crystal, space group, system, method, result, observed
TiAs, Fm-3m, -, DFT-PBEsol, ΔHf -0.88 eV/atom, TiAs (P63/mmc): formation enthalpy = -35.8 kcal/mol (298 K)
TiBr3, -, "2D sheet, on the lattice of TiCl3", hybrid DFT (HSE06), calculated band gap 2.18 eV, -
Fe2CoNi, R-3m, -, PW91, density of states within about 0.2 eV of the Fermi energy 1.264 states/eV per atom; average Fermi velocity 2.426 10⁵ m/s; spin polarization around the Fermi energy -41.13 %; highest spin moment of any atom 2.381 μ_B, -
HfSi, Fm-3m, -, DFT-PBEsol, calculated band gap 0.00 eV, -
CsScMnF6, Imma, -, PBE+U, "calculated k-mesh bandgap (can be wider than the actual bandgap, values under 0.1 eV given as 0) 3.96 eV", -
Sr2TiPbO6, Fm-3m, -, MACE-MPA-0 (machine-learned potential), lowest zone-centre optic mode frequency (negative when imaginary) -167.1 1/cm, -
Sn5SeTe4, C2/m, -, PET-OMAD-S (machine-learned potential), V/N 30.0 Å^3/atom, -
RbVFeO6, Imma, -, DFT (LDA), mass density 4.302 g/cc; average nearest-neighbour interatomic distance 1.929 Å; a 6.704 Å; lattice parameter b 6.901 Å; c lattice constant 9.619 Å; avg. NN distance at the Fe site (6 neighbors) 1.790 Å, -
Sb4S3Se3, P2/m, -, r2SCAN+D3(BJ), mass density 5.211 g/cc; average nearest-neighbour interatomic distance 2.717 Å; a 6.822 Å; lattice parameter b 3.953 Å; c lattice constant 9.692 Å; lattice angle β of the conventional cell 90.88 degrees, -
Ni3Cu3Sn2, Pmm2, -1% uniaxial strain along [001], DFT-PBE, density of states within about 0.2 eV of the Fermi energy 0.508 states/eV per atom, -
PdNi3SiGe3, Pm, -, DFT (r2SCAN), ΔHf -0.32 eV/atom, -
HfZrSe4, Cmmm, -, DFT-PBE, calculated band gap 0.00 eV, -